Relaxed structures from a DFT study of these cases:
- an O vacancy with added 2 H near the interface of amorphous La2O3 on amorphous HfO2
- an O vacancy near the interface of amorphous La2O3 on amorphous HfO2

They can include metastable forms and reference structures, such as a clean host or a free molecule. Learned potentials proposed many of the starting structures, and made any amorphous part.

A periodic cell (H2Hf40La36O133, charge +3, net moment 1 μB), relaxed in r2SCAN:
211
Lattice="11 0 0 0 11 0 0 0 24.8596" pbc="T T T"
La 1.984 9.19 0.086
O 8.269 2.187 0.341
La 1.204 4.717 0.309
O 4.41 6.197 0.269
Hf 9.689 7.155 0.339
O 0.608 7.375 0.847
La 7.602 10.605 0.908
O 0.725 10.849 0.875
La 4.372 1.973 1.096
La 7.619 4.389 1.361
O 8.885 8.574 1.424
O 0.289 3.045 1.512
O 5.914 8.627 1.558
O 9.51 5.687 1.733
O 2.906 8.554 2.057
O 6.02 0.654 2.314
O 3.721 3.798 2.367
La 3.994 6.041 2.772
La 0.751 0.8 2.959
O 6.369 5.76 2.958
O 3.244 0.849 3.188
La 4.56 9.805 3.212
La 7.717 7.747 3.34
La 0.806 7.942 3.311
O 9.443 0.196 3.397
O 8.113 3.483 3.464
La 10.588 4.264 3.655
O 1.554 5.832 3.736
La 7.569 1.272 4.045
O 9.734 7.835 4.438
O 0.954 2.589 4.54
La 3.413 2.803 4.528
O 6.608 9.412 4.531
O 1.075 10.013 4.46
O 4.259 5.021 4.949
La 6.582 4.592 5.03
O 3.852 8.203 4.972
O 5.782 2.381 5.51
La 9.87 10.044 5.641
O 7.336 6.634 5.755
O 9.938 4.283 5.878
O 8.547 0.929 6.243
La 2.629 10.4 6.197
La 2.638 6.323 6.31
La 9.613 6.508 6.541
O 0.71 7.581 6.464
La 5.684 8.187 6.452
O 2.75 1.81 6.674
La 0.398 2.516 6.887
O 5.072 10.356 7.13
O 0.576 10.753 7.175
La 6.597 1.089 7.409
O 9.106 8.771 7.568
O 1.644 4.429 7.675
O 3.112 8.435 7.849
O 4.402 5.554 7.902
La 3.822 3.307 8.223
La 0.642 8.735 8.498
O 9.556 6.063 8.906
O 6.448 2.942 8.955
O 5.929 7.918 9.187
La 4.319 9.76 9.344
O 0.389 2.217 9.359
O 7.351 0.048 9.55
O 4.219 1.146 9.524
La 7.797 4.748 9.621
La 8.101 8.733 9.56
La 0.527 4.883 9.893
La 3.901 6.488 9.9
O 1.644 7.028 10.039
O 2.054 10.174 9.978
La 9.638 0.858 10.29
O 3.046 4.022 10.393
O 10.203 9.558 10.401
La 2.089 1.296 10.709
O 9.441 3.773 10.723
La 5.991 1.521 10.977
H 6.645 7.034 11.128
O 7.404 6.501 11.428
O 3.909 8.506 11.539
O 6.588 3.823 11.767
La 1.308 8.812 11.751
O 8.239 1.579 12.159
H 7.274 3.269 12.216
O 0.032 1.124 12.25
O 3.84 1.623 12.331
O 7.743 9.84 12.326
O 1.019 4.648 12.446
O 4.638 5.854 12.363
O 10.727 7.056 12.38
La 3.219 3.893 12.806
La 10.016 3.198 12.93
La 8.742 7.985 13.098
Hf 6.489 5.379 13.186
O 2.078 10.725 13.196
Hf 4.234 7.718 13.317
Hf 8.066 0.263 13.648
O 6.039 0.929 13.637
O 2.242 7.47 13.569
O 6.282 7.388 13.737
Hf 0.73 6.19 13.843
Hf 3.882 0.419 14.01
Hf 0.483 0.485 14.235
O 9.906 9.911 14.15
O 4.394 9.461 14.378
O 5.365 4.369 14.508
O 9.618 1.498 14.592
O 1.233 2.337 14.564
O 10.599 4.614 14.737
O 7.899 5.874 14.694
O 2.422 5.035 14.886
O 4.106 2.107 15.047
O 10.294 7.293 15.037
Hf 6.212 2.445 15.107
O 4.478 7.061 15.469
O 7.647 9.062 15.463
O 7.506 0.866 15.707
Hf 6.604 7.241 15.832
O 2.636 10.9 15.842
Hf 1.129 3.738 15.99
O 8.024 3.449 16.067
Hf 9.699 8.967 16.102
Hf 4.119 4.936 16.153
Hf 9.354 5.437 16.15
O 10.961 10.999 16.25
O 5.09 0.118 16.373
Hf 3.913 9.132 16.369
Hf 9.296 1.467 16.754
O 5.414 3.058 16.928
O 2.893 3.469 16.907
O 0.358 5.684 16.878
O 8.557 7.179 16.98
Hf 6.796 10.353 17.043
Hf 3.721 1.562 17.203
O 10.668 2.951 17.151
O 5.939 5.621 17.203
O 2.223 8.39 17.165
O 5.721 8.541 17.197
O 8.795 10.449 17.451
O 3.328 6.056 17.621
Hf 1.433 10.339 17.585
O 10.836 8.906 17.766
Hf 7.094 3.745 17.91
O 1.816 1.394 18.019
O 8.784 4.909 18.076
O 7.84 1.861 18.19
O 3.494 10.361 18.203
Hf 1.392 6.614 18.309
O 10.075 1.076 19.019
O 1.398 4.537 18.992
Hf 4.803 6.277 18.985
O 6.232 10.359 18.976
O 4.582 1.703 19.135
Hf 0.561 2.659 19.173
O 8.464 8.5 19.2
Hf 8.868 6.517 19.255
Hf 9.826 10.023 19.336
O 6.817 6.519 19.63
O 0.902 10.357 19.575
O 10.845 6.955 19.659
O 4.444 4.563 19.818
O 7.035 3.455 19.894
Hf 4.446 10.799 19.946
O 2.718 6.654 20.063
O 4.767 7.985 20.064
Hf 6.675 8.646 20.145
O 9.934 3.295 20.306
Hf 8.417 1.871 20.352
O 1.714 2.623 20.823
Hf 5.24 2.854 20.791
Hf 2.42 4.694 20.823
O 8.476 10.768 20.773
O 3.127 9.659 21.123
O 10.33 9.116 21.234
O 9.049 5.858 21.286
O 5.728 9.975 21.393
O 0.631 5.214 21.497
Hf 1.206 9.957 21.484
O 4.109 1.068 21.644
O 6.686 1.674 21.626
Hf 3.609 7.669 21.846
O 7.564 7.951 21.78
Hf 10.824 7.034 21.948
O 3.717 3.517 22.017
Hf 10.099 4.046 22.276
O 6.108 4.248 22.297
O 9.067 2.205 22.392
O 1.534 8.132 22.434
Hf 7.341 5.955 22.504
Hf 8.558 9.577 22.542
O 2.981 5.862 22.567
O 1.077 0.455 22.689
O 5.375 6.706 22.67
Hf 2.473 2.026 22.815
Hf 5 10.736 23.119
O 0.637 3.141 23.352
O 8.383 4.401 23.436
O 9.702 8.1 23.366
Hf 7.243 2.571 23.472
Hf 4.497 4.787 23.606
O 4.114 8.845 23.627
O 10.597 5.757 23.658
O 6.705 9.456 23.814
O 9.078 10.755 23.96
O 3.364 0.597 24.117
O 6.054 0.999 24.211
O 3.064 3.408 24.366
O 7.417 6.643 24.447
La 10.477 1.447 24.567
Hf 5.691 7.777 24.638
O 5.838 3.644 24.754

A periodic cell (H2Hf40La36O133, charge +4), relaxed in r2SCAN:
211
Lattice="11 0 0 0 11 0 0 0 24.8596" pbc="T T T"
La 1.904 9.211 0.025
O 4.44 6.211 0.298
Hf 9.595 7.144 0.287
O 8.257 2.249 0.35
La 1.119 4.814 0.414
O 0.509 7.443 0.825
O 0.682 10.865 0.875
La 4.533 2.063 1.036
La 7.64 10.65 0.951
La 7.506 4.425 1.391
O 8.812 8.546 1.422
O 0.296 2.969 1.551
O 9.523 5.598 1.63
O 5.865 8.573 1.575
O 2.814 8.545 2.01
O 5.909 0.582 2.293
O 4.632 3.733 2.713
La 4.032 6.187 2.692
La 0.589 0.744 2.948
O 1.645 5.549 2.96
O 6.426 5.915 2.98
La 4.483 9.77 3.145
La 0.765 7.809 3.223
O 9.214 0.172 3.31
La 7.691 7.832 3.357
O 8.065 3.494 3.512
O 3.09 0.665 3.628
La 10.498 4.187 3.574
La 7.358 1.27 4.114
La 3.292 2.881 4.427
O 9.73 7.742 4.413
O 0.869 9.897 4.39
O 0.883 2.522 4.52
O 3.988 7.798 4.622
O 6.494 9.551 4.619
La 6.444 4.588 4.928
O 4.095 4.813 5.549
La 9.748 10.075 5.594
O 5.734 2.393 5.738
O 7.295 6.595 5.758
O 10.229 4.453 5.855
La 2.426 10.697 5.953
O 8.41 0.892 6.189
La 5.689 8.162 6.339
O 0.702 7.576 6.527
La 2.704 6.543 6.582
La 9.574 6.542 6.597
O 2.811 2.003 6.684
La 0.524 2.749 6.913
O 0.483 0.003 7.041
O 3.297 8.978 7.379
La 6.64 1.065 7.609
O 9.264 8.827 7.595
La 4.217 3.621 7.769
O 1.877 4.653 7.873
O 6.192 9.65 8.05
O 4.582 6.126 8.112
La 0.583 8.961 8.439
O 6.397 3.167 8.847
O 9.532 6.023 8.978
O 0.594 2.476 9.28
O 4.517 0.897 9.393
La 4.246 9.62 9.386
La 8.058 9.1 9.529
O 7.729 0.459 9.617
La 7.696 4.867 9.925
La 0.418 5.035 9.871
O 1.79 7.235 9.851
O 2.056 10.298 9.933
La 3.883 6.335 10.235
La 9.861 1.113 10.266
O 10.241 9.619 10.338
La 2.361 1.488 10.357
O 3.604 3.833 10.387
O 6.426 7.243 10.389
O 9.483 3.59 10.581
H 4.532 3.805 10.739
La 6.113 1.631 11.122
H 6.276 7.657 11.253
O 3.943 8.48 11.598
O 6.004 3.88 11.703
La 1.284 8.923 11.749
O 0.195 1.346 12.197
O 8.292 1.524 12.204
O 7.695 9.685 12.228
O 3.786 1.441 12.288
O 8.162 5.448 12.289
O 10.854 7.062 12.275
O 1.185 4.687 12.355
O 4.424 5.811 12.613
La 9.776 3.381 12.87
La 8.732 7.753 12.983
La 3.235 3.632 13.106
Hf 6.376 5.239 13.182
Hf 4.228 7.7 13.415
O 2.015 10.595 13.366
Hf 8.096 0.104 13.567
O 6.034 0.856 13.629
O 6.32 7.292 13.633
O 2.231 7.579 13.643
Hf 0.837 6.169 13.748
Hf 3.827 0.286 13.996
O 9.88 9.947 14.028
Hf 0.42 0.633 14.109
O 9.629 1.6 14.526
O 4.513 9.428 14.522
O 1.331 2.372 14.596
O 5.462 4.085 14.579
O 10.638 4.669 14.693
O 2.48 5.022 14.915
O 4.011 1.984 15.033
O 7.781 5.741 14.954
O 10.289 7.308 14.954
Hf 6.135 2.091 15.32
O 7.679 8.984 15.414
O 4.551 6.977 15.481
O 7.638 0.603 15.597
Hf 6.638 7.215 15.807
O 7.885 3.12 15.999
Hf 1.116 3.772 16.015
Hf 9.732 9.03 16.011
O 2.823 10.82 15.965
Hf 9.465 5.636 16.115
Hf 4.197 4.869 16.218
O 10.998 10.996 16.156
O 5.356 0.478 16.53
Hf 3.898 9.024 16.476
Hf 9.289 1.459 16.659
O 2.866 3.453 16.932
O 0.43 5.7 16.872
O 5.328 3.099 17.012
O 8.668 7.287 17.018
O 10.674 2.914 17.15
Hf 6.862 10.298 17.093
O 2.207 8.315 17.192
O 5.751 8.537 17.218
Hf 3.684 1.567 17.261
O 5.971 5.609 17.284
O 8.838 10.439 17.453
Hf 1.433 10.326 17.555
O 3.389 6.031 17.653
O 10.839 8.95 17.705
Hf 7.122 3.716 17.843
O 8.768 4.933 17.945
O 1.79 1.341 18.055
O 7.881 1.812 18.168
O 3.559 10.288 18.22
Hf 1.439 6.589 18.353
O 1.405 4.529 19.008
Hf 4.849 6.24 19.036
O 6.26 10.351 19.018
O 10.107 1.047 19.137
O 4.524 1.688 19.188
Hf 0.54 2.646 19.192
Hf 8.88 6.516 19.211
O 8.463 8.488 19.236
Hf 9.853 9.995 19.333
O 0.939 10.28 19.547
O 10.844 6.98 19.628
O 6.854 6.494 19.743
O 6.997 3.413 19.822
O 4.408 4.551 19.877
Hf 4.466 10.786 19.971
O 2.726 6.653 20.088
O 4.788 7.98 20.07
Hf 6.693 8.653 20.198
Hf 8.419 1.854 20.329
O 9.901 3.337 20.272
Hf 5.229 2.846 20.807
O 8.456 10.747 20.772
O 1.687 2.627 20.853
Hf 2.413 4.681 20.85
O 3.137 9.659 21.129
O 10.339 9.144 21.242
O 9.067 5.896 21.263
O 5.725 9.975 21.438
O 0.626 5.25 21.486
Hf 1.218 9.976 21.474
O 6.7 1.684 21.627
O 4.108 1.067 21.689
Hf 3.605 7.684 21.841
O 7.574 7.986 21.848
Hf 10.808 7.063 21.942
O 3.697 3.506 22.078
Hf 10.114 4.066 22.249
O 6.087 4.267 22.256
O 9.1 2.208 22.379
Hf 7.33 5.956 22.43
O 1.534 8.153 22.423
O 2.968 5.879 22.58
Hf 8.571 9.621 22.554
O 1.105 0.45 22.723
O 5.36 6.726 22.672
Hf 2.459 2.05 22.882
Hf 4.994 10.76 23.152
Hf 7.276 2.599 23.441
O 0.652 3.173 23.362
O 8.378 4.419 23.363
O 9.742 8.17 23.381
Hf 4.474 4.829 23.593
O 10.57 5.792 23.637
O 4.103 8.867 23.646
O 6.706 9.497 23.858
O 9.059 10.806 23.982
O 3.377 0.65 24.18
O 6.068 1.04 24.224
O 7.427 6.644 24.406
O 3.068 3.502 24.492
La 10.469 1.501 24.555
Hf 5.716 7.81 24.606
O 5.854 3.671 24.693

A periodic cell (H2Hf40La36O133, charge +2), relaxed in r2SCAN:
211
Lattice="11 0 0 0 11 0 0 0 24.8596" pbc="T T T"
O 4.451 6.199 0.323
Hf 9.597 7.157 0.287
O 8.238 2.255 0.364
La 1.155 4.844 0.39
O 0.508 7.483 0.806
La 7.626 10.653 0.908
O 0.642 10.901 0.859
La 4.459 2.008 1.082
La 7.468 4.421 1.439
O 8.827 8.582 1.413
O 0.278 3.023 1.538
O 5.89 8.604 1.581
O 9.453 5.659 1.669
O 2.826 8.65 1.975
O 6.025 0.629 2.323
O 4.542 3.754 2.591
La 4.078 6.076 2.781
La 0.72 0.823 2.926
O 1.609 5.619 2.906
O 6.454 5.926 3.082
La 4.508 9.831 3.107
O 3.209 0.899 3.152
La 0.855 7.871 3.193
O 9.352 0.212 3.38
La 7.774 7.837 3.354
O 8.081 3.517 3.542
La 10.56 4.232 3.572
La 7.496 1.277 4.106
O 9.818 7.768 4.418
O 1.011 9.975 4.388
O 1.025 2.603 4.502
La 3.465 2.832 4.508
O 6.596 9.561 4.604
O 3.875 8.24 4.816
La 6.559 4.629 5.086
O 4.202 5.12 5.079
La 9.875 10.063 5.624
O 5.73 2.432 5.692
O 10.19 4.385 5.851
O 7.386 6.652 5.861
La 2.536 10.406 6.064
O 8.578 0.935 6.228
La 5.749 8.251 6.331
O 0.859 7.577 6.516
O 2.906 1.724 6.617
La 2.83 6.411 6.612
La 9.704 6.527 6.602
La 0.578 2.639 6.87
O 0.602 10.825 7.104
O 1.99 4.405 7.541
La 6.772 1.085 7.594
O 9.349 8.789 7.62
O 3.427 8.778 7.667
La 4.14 3.295 8.014
O 6.233 9.733 8.008
O 4.608 5.682 8.115
La 0.665 8.824 8.541
O 6.531 3.127 8.714
O 9.64 5.955 8.949
O 0.674 2.463 9.315
O 4.486 1.054 9.469
La 8.128 9.135 9.541
La 4.387 9.71 9.531
O 7.739 0.452 9.642
La 7.682 4.894 9.768
O 1.757 6.995 9.858
La 0.42 4.899 10.015
O 2.138 10.191 9.998
La 3.937 6.301 10.223
O 6.326 7.406 10.205
La 9.868 1.141 10.314
O 3.302 3.807 10.415
O 10.288 9.646 10.352
La 2.265 1.353 10.637
O 9.379 3.529 10.611
H 4.245 3.798 10.747
H 6.265 7.686 11.133
La 6.172 1.751 11.227
O 5.81 4.093 11.319
O 3.892 8.412 11.617
La 1.293 8.862 11.831
O 8.066 5.519 12.108
O 8.354 1.338 12.209
O 0.197 1.422 12.26
O 3.894 1.531 12.328
O 10.814 7.056 12.315
O 7.695 9.584 12.262
O 1.067 4.675 12.429
O 4.255 5.747 12.58
La 9.463 3.384 12.983
Hf 6.323 5.079 13.015
La 8.665 7.642 13.039
La 3.075 3.664 13.166
O 2.061 10.716 13.23
Hf 4.169 7.599 13.441
O 6.049 0.757 13.609
O 6.232 7.181 13.636
Hf 8.08 10.998 13.62
O 2.153 7.57 13.701
Hf 0.749 6.157 13.835
Hf 3.919 0.299 14.012
O 9.896 9.896 14.1
Hf 0.464 0.665 14.16
O 4.436 9.38 14.453
O 9.615 1.542 14.555
O 5.238 4.31 14.594
O 1.369 2.366 14.71
O 10.611 4.582 14.764
O 7.829 5.785 14.883
O 4.134 1.999 15.018
Hf 6.257 2.402 14.989
O 2.384 5.064 14.985
O 10.248 7.234 14.979
O 7.644 8.989 15.397
O 4.49 7.026 15.529
O 7.524 0.757 15.648
Hf 6.59 7.159 15.769
O 2.708 10.856 15.885
O 8.037 3.308 16.03
Hf 9.707 8.944 16.026
Hf 1.114 3.784 16.121
O 10.979 0.053 16.2
Hf 4.165 4.893 16.241
Hf 9.364 5.463 16.16
O 5.123 0.054 16.431
Hf 3.958 9.107 16.448
Hf 9.285 1.448 16.662
O 5.423 3.014 16.904
O 2.926 3.437 16.927
O 0.368 5.723 16.917
O 8.634 7.218 17.021
Hf 6.83 10.292 17.045
Hf 3.746 1.528 17.185
O 10.633 2.935 17.202
O 2.241 8.382 17.216
O 5.775 8.481 17.239
O 5.94 5.587 17.272
O 8.832 10.437 17.418
Hf 1.432 10.356 17.532
O 3.336 6.067 17.684
O 10.845 8.918 17.7
Hf 7.099 3.657 17.858
O 1.817 1.391 18.027
O 8.73 4.906 18.046
O 7.881 1.806 18.191
O 3.492 10.359 18.243
Hf 1.411 6.677 18.32
O 1.399 4.515 18.991
Hf 4.833 6.272 19.017
O 6.227 10.366 18.981
O 4.574 1.716 19.147
O 10.097 1.053 19.151
Hf 0.547 2.634 19.198
Hf 8.86 6.536 19.203
O 8.444 8.515 19.209
Hf 9.836 10.01 19.308
O 0.918 10.302 19.535
O 6.833 6.525 19.719
O 10.827 7.002 19.654
O 6.998 3.422 19.856
O 4.407 4.58 19.87
Hf 4.449 10.824 19.953
O 2.681 6.68 20.105
O 4.762 7.991 20.079
Hf 6.669 8.675 20.159
Hf 8.412 1.867 20.343
O 9.908 3.328 20.3
Hf 5.22 2.865 20.803
Hf 2.396 4.702 20.829
O 8.434 10.757 20.756
O 1.694 2.63 20.86
O 3.129 9.688 21.146
O 10.32 9.161 21.233
O 9.048 5.904 21.273
O 5.719 9.999 21.413
O 0.613 5.253 21.488
Hf 1.202 9.995 21.456
O 6.681 1.696 21.647
O 4.099 1.097 21.666
Hf 3.581 7.69 21.841
O 7.542 7.998 21.816
Hf 10.796 7.074 21.925
O 3.687 3.533 22.067
Hf 10.092 4.081 22.257
O 6.077 4.284 22.263
O 9.076 2.226 22.4
Hf 7.316 5.979 22.444
O 1.512 8.175 22.421
Hf 8.548 9.624 22.528
O 2.95 5.891 22.6
O 1.077 0.466 22.706
O 5.343 6.735 22.685
Hf 2.443 2.069 22.864
Hf 4.982 10.766 23.128
O 0.639 3.185 23.357
O 8.362 4.438 23.38
O 9.697 8.156 23.356
Hf 7.244 2.616 23.46
Hf 4.471 4.827 23.605
O 4.093 8.875 23.646
O 10.573 5.802 23.65
O 6.688 9.496 23.842
O 9.053 10.814 23.948
O 3.347 0.631 24.141
O 6.044 1.032 24.227
O 7.407 6.671 24.413
O 3.055 3.488 24.474
La 10.44 1.53 24.554
Hf 5.686 7.812 24.621
O 5.845 3.675 24.702
La 1.894 9.28 24.854

A periodic cell (H2Hf40La36O133, charge +2), relaxed in r2SCAN:
211
Lattice="11 0 0 0 11 0 0 0 24.8596" pbc="T T T"
La 1.992 9.151 0.096
La 1.219 4.678 0.324
O 4.42 6.159 0.281
Hf 9.678 7.105 0.344
O 8.286 2.161 0.361
O 0.6 7.343 0.845
La 7.618 10.544 0.923
O 0.717 10.8 0.881
La 4.368 1.937 1.092
O 0.314 3.005 1.505
La 7.592 4.353 1.458
O 8.889 8.512 1.452
O 5.916 8.574 1.575
O 9.517 5.618 1.718
O 2.908 8.517 2.068
O 6.013 0.607 2.266
O 3.683 3.807 2.341
La 4.017 6.006 2.814
La 0.745 0.797 2.963
O 6.365 5.713 3.044
O 3.244 0.827 3.116
La 4.56 9.785 3.225
La 0.771 7.976 3.298
O 9.469 0.15 3.401
La 7.696 7.712 3.408
O 8.151 3.483 3.548
La 10.601 4.275 3.686
O 1.567 5.893 3.779
La 7.558 1.239 4.018
O 0.97 2.582 4.548
La 3.449 2.767 4.506
O 9.731 7.843 4.471
O 6.6 9.411 4.513
O 1.088 10.024 4.478
O 4.258 4.942 5.025
O 3.848 8.249 5.034
La 6.591 4.537 5.24
O 5.763 2.285 5.315
La 9.874 10.079 5.679
O 7.334 6.665 5.809
O 10.044 4.377 5.89
O 8.481 0.917 6.203
La 2.643 10.447 6.221
La 2.591 6.414 6.273
O 0.679 7.699 6.519
La 5.688 8.236 6.545
La 9.615 6.574 6.6
O 2.816 1.928 6.721
La 0.495 2.616 6.911
O 5.081 10.471 7.147
O 0.565 10.886 7.198
La 6.582 1.247 7.423
O 1.699 4.565 7.685
O 9.111 8.835 7.671
O 4.351 5.89 7.832
O 3.054 8.704 7.891
O 6.473 3.551 8.033
La 3.936 3.528 8.138
La 0.634 8.856 8.548
O 9.662 5.996 8.942
O 5.915 8.16 9.112
O 0.555 2.429 9.371
La 4.34 9.991 9.363
La 7.78 4.819 9.55
O 7.465 0.295 9.579
O 4.481 1.394 9.559
La 8.048 8.984 9.668
La 0.594 4.968 9.887
La 3.949 6.7 9.898
O 1.68 7.126 10.031
O 2.056 10.368 10.037
La 9.781 1.009 10.251
O 3.199 4.167 10.37
O 10.223 9.61 10.465
O 9.146 3.369 10.556
La 2.212 1.478 10.696
H 4.904 4.128 10.82
O 5.821 4.025 11.201
La 6.167 1.617 11.311
O 3.907 8.624 11.588
O 7.854 5.883 11.754
La 1.302 8.882 11.785
O 8.387 1.262 12.224
O 0.144 1.387 12.276
O 10.8 7.075 12.347
O 3.899 1.62 12.394
O 0.984 4.647 12.41
O 4.485 5.9 12.35
O 7.621 9.628 12.354
La 3.169 3.946 12.808
La 9.616 3.294 12.891
Hf 6.415 5.233 12.958
La 8.695 7.725 13.022
O 2.082 10.744 13.241
Hf 4.232 7.696 13.31
O 2.234 7.492 13.6
O 6.045 0.868 13.679
O 6.263 7.248 13.677
Hf 8.099 10.998 13.693
Hf 0.744 6.166 13.815
Hf 3.905 0.284 13.997
O 9.916 9.912 14.122
Hf 0.456 0.621 14.179
O 4.489 9.406 14.426
O 5.234 4.29 14.452
O 9.666 1.578 14.598
O 10.619 4.562 14.742
O 7.856 5.797 14.739
O 1.445 2.319 14.75
H 2.859 2.228 14.944
O 2.412 5.034 14.903
Hf 6.367 2.515 14.968
O 10.273 7.233 14.986
O 3.883 2.013 15.068
O 7.649 9.043 15.39
O 4.485 7.039 15.478
O 7.561 0.805 15.673
Hf 6.596 7.182 15.753
O 2.686 10.77 15.87
O 8.032 3.377 16.007
Hf 1.128 3.827 16.114
Hf 4.16 4.897 16.142
Hf 9.336 5.434 16.1
Hf 9.698 8.913 16.054
O 10.986 0.03 16.229
O 5.108 0.115 16.383
Hf 3.947 9.08 16.409
Hf 9.333 1.417 16.722
O 5.442 3.022 16.818
O 2.935 3.445 16.926
O 0.359 5.707 16.893
O 8.588 7.189 16.954
Hf 6.816 10.331 17.025
O 10.674 2.92 17.185
O 5.947 5.581 17.19
O 2.26 8.352 17.24
O 5.774 8.509 17.19
Hf 3.767 1.517 17.264
O 8.819 10.397 17.434
O 3.338 6.027 17.626
Hf 1.447 10.319 17.55
O 10.855 8.88 17.707
Hf 7.091 3.673 17.872
O 1.847 1.355 18.042
O 8.75 4.88 18.016
O 7.871 1.814 18.173
O 3.525 10.35 18.235
Hf 1.421 6.636 18.316
O 1.409 4.488 18.966
Hf 4.824 6.246 18.97
O 6.256 10.332 18.971
O 10.101 1.024 19.052
O 4.639 1.691 19.144
Hf 0.565 2.612 19.183
Hf 8.882 6.47 19.227
O 8.493 8.452 19.207
Hf 9.851 9.97 19.323
O 6.839 6.495 19.614
O 0.926 10.273 19.557
O 10.854 6.943 19.655
O 4.458 4.54 19.819
O 7.045 3.424 19.863
Hf 4.483 10.775 19.965
O 2.72 6.629 20.067
O 4.786 7.948 20.066
Hf 6.697 8.615 20.13
Hf 8.432 1.833 20.347
O 9.937 3.269 20.3
O 1.726 2.592 20.829
Hf 5.274 2.844 20.809
Hf 2.432 4.662 20.808
O 8.486 10.723 20.761
O 3.159 9.638 21.143
O 10.343 9.092 21.247
O 9.059 5.833 21.272
O 5.76 9.945 21.399
O 0.641 5.184 21.479
Hf 1.227 9.922 21.477
O 4.139 1.048 21.648
O 6.719 1.659 21.626
Hf 3.626 7.633 21.849
O 7.564 7.923 21.781
Hf 10.83 7.004 21.946
O 3.727 3.494 22.013
Hf 10.117 4.015 22.275
O 6.123 4.224 22.298
O 9.095 2.169 22.397
O 1.546 8.101 22.43
Hf 7.359 5.93 22.508
Hf 8.565 9.545 22.537
O 2.993 5.829 22.564
O 1.091 0.426 22.677
O 5.387 6.67 22.679
Hf 2.487 2 22.811
Hf 5.013 10.697 23.126
O 0.654 3.109 23.354
O 8.403 4.374 23.42
O 9.693 8.055 23.365
Hf 7.27 2.546 23.495
Hf 4.511 4.758 23.613
O 10.618 5.724 23.647
O 4.123 8.805 23.636
O 6.709 9.418 23.828
O 9.079 10.721 23.961
O 3.372 0.562 24.115
O 6.068 0.97 24.199
O 3.081 3.373 24.359
O 7.425 6.608 24.454
La 10.49 1.41 24.567
Hf 5.697 7.737 24.653
O 5.86 3.62 24.761
